rhombohedral Bi6O12W (R-3), sheared by +3% between the [1-100] and [11-20] axes
functional: r²SCAN
static dielectric constant κ: 51.4